At the Boltzmann equation in r2SCAN level, GaP3N6 (P1, No. 1) (temperature: 300) shows an average lattice thermal conductivity at room temperature from the Boltzmann transport equation with r2SCAN of 48.48 W/(m K), a lowest directional κ_L at room temperature (r2SCAN) of 43.7 W/(m K), a κ_L anisotropy (max/min) at room temperature from the r²SCAN phonon BTE of 1.22, a mean relative phonon linewidth at room temperature (BTE, r2SCAN) of 0.52 % and a fraction of the phonon thermal conductivity carried by interband tunneling at room temperature (r2SCAN BTE) of 0.19 %.
At the DFT-r2SCAN level, Ca11Bi2O11 (I4/mmm, No. 139) shows a width of the transparency window above the lowest plasmon of 0.00 eV, an energy width of the hyperbolic regime of 1.96 eV, a CIELAB chroma of 36, a CIE 1976 lightness (L*) of 68, a color coordinate a* of 9 and a b* component in CIE L*a*b* color space of 35.
According to r2SCAN+rVV10, from the elastic constants, Sb6Te2Se (P-3m1, No. 164) has a longitudinal sound velocity v_l (polycrystalline average) of 2.80 km s⁻¹, a polycrystalline shear wave velocity v_s of 1.61 km s⁻¹ and a Debye characteristic temperature from elastic data of 158 K.
According to DFT-HSE06, Mn3GeO8 (Cmmm, No. 65) has a largest atom-resolved magnetic moment of 2.55 μB, a magnetization of 0.00 T and an energy by which FM order is favored over the best competing order of -22 meV per magnetic atom.
At the r2SCAN+rVV10 level, Dy9H11S8(10-11) surface (R-3m, No. 166) (remark: 4f levels left out) shows an E_vac − E_VBM of 5.80 eV.
At the the Bethe-Salpeter equation (on r2SCAN's bands) level, K2LiCoH6 (P-3m1, No. 164) shows an E_b^BSE (lowest singlet exciton) of 2.323 eV, an energy of the first bright exciton relative to the lowest singlet exciton of 1732 meV, an energy difference ΔE between the first non-dark singlet state and the lowest singlet state of 1732 meV, a total oscillator strength density of the lowest-lying bright exciton of 0.34 per nm³, a first bright exciton's oscillator strength in its most strongly absorbed polarisation of 1.0 per nm³ and an E(S_1) − E(T_1) of 481.5 meV.
At the DFT-r2SCAN level, Ge4Si (P41212, No. 92) (carriers: electrons, per-atom: 0.1) shows a T_c at 0.1 e/atom electron doping (r2SCAN) of 7.0 K, a r2SCAN superconducting transition temperature from anisotropic theory with 0.1 added electrons per atom of 7.2 K, a λ (r2SCAN, electron doping of 0.1 e/atom) of 0.82 and a logarithmic moment ω_log of the r2SCAN Eliashberg spectral function at a doping level of 0.1 e⁻/atom of 13.2 meV.
At the DFT-r2SCAN level, W2TeSe3 (P-6m2, No. 187) shows a calculated Kane energy at the minimum direct band gap of 0.12 eV.
According to AMSET without the carriers' screening of phonons (r2SCAN's bands fitted to HSE06's, with spin-orbit coupling), Tl2SeS (P4/mbm, No. 127) (temperature: 300, bands: hse06, carriers: electrons, doping: 19) has a S (AMSET, n_e = 10¹⁹ cm⁻³, T = 300 K) of -250 μV K⁻¹, an n-type PF_max at room temperature calculated with AMSET of 7.7 μW/(cm K²), an n-type PF_max at room temperature (AMSET, best axis) of 10.3 μW/(cm K²), a best-to-worst-axis S²σ ratio at room temperature from AMSET, at the electron concentration that maximizes the best-axis S²σ of 1.6 and a maximum figure of merit zT under electron doping at room temperature using an assumed lattice thermal conductivity of 0.19.
At the HSE06, on the structure from r2SCAN+U, of the electrons alone, at long wavelengths level, KLaMn2O6 (Fm-3m, No. 225) shows a refractive index anisotropy (Δn) of 0.000 and a RI of 2.742.
According to a learned potential, on a structure that the potential relaxed and DFT didn't, Tl2CuZnScTe4 (R3m, No. 160) has a MLIP-relaxed volume (no DFT relaxation) of 28.47 Å³ per atom, a MLIP formation energy (MLIP-relaxed structure, no DFT relaxation) of -0.614 eV atom⁻¹ and a ML-potential decomposition energy (negative if stable, structure relaxed by the potential and not by DFT) of 38 meV per atom.
According to r2SCAN+rVV10, Sc3GeTe2 (Immm) has a density of 5.38 g/cm3, a formation energy ΔE_cp relative to the most competing phases of 18 meV per atom, a cohesive energy E_c of 4.88 eV atom⁻¹ and a Fermi-level density of states of 0.39 per eV per atom.
According to r2SCAN+rVV10, In2SnTa2O6 (Cmcm, No. 63) has an absolute reflectance anisotropy between polarizations at 633 nm of 65 points.
At the DFT-r2SCAN level, CaTi4(PO4)6 (R-3) shows a magnetic moment per atom of 0.00 μB/atom.
According to derived from perturbation theory for the dielectric response (r2SCAN), CaSnTe2 (P4/mmm, No. 123) has a refractive index for light polarised along the slowest principal axis of 4.85 and a mean Born dynamical charge on Sn of 6.99 e.
At the Boltzmann equation in PET-MAD, on a structure that the potential relaxed and DFT didn't level, Ba2Sr2AlAsO8 (Pc, No. 7) (temperature: 300) shows a fractional contribution of the wave-like channel to κ_ph at room temperature from the BTE using a machine-learning potential (MLP) of 48.87 %, a 4-phonon scattering normalised by total scattering for heat-transporting modes at room temperature (phonon Boltzmann equation, MLFF) of 18.6 %, a phonon mean free path at 50% cumulative lattice thermal conductivity at room temperature (BTE, machine-learning potential) of 3.1 nm, a lattice thermal conductivity along the a axis at room temperature from the Boltzmann transport equation with a machine learning interatomic potential of 0.90 W/(m K), a BTE-calculated LTC along the b axis at room temperature using a machine-learning force field (MLFF) of 0.92 W/(m K) and a MLIP-based BTE lattice thermal conductivity along c at room temperature of 0.76 W/(m K).